ScMg2 (P63/mmc, hexagonal) | rev-vdW-DF2 | density of states within about 0.4 eV of the Fermi level 1.018 states/eV per atom